Simulation summary

According to r²SCAN, ordered In0.4Al0.6P0.4As0.6(100) surface (Imm2, #44) (4.1 Å film) has a calculated band gap of 1.89 eV.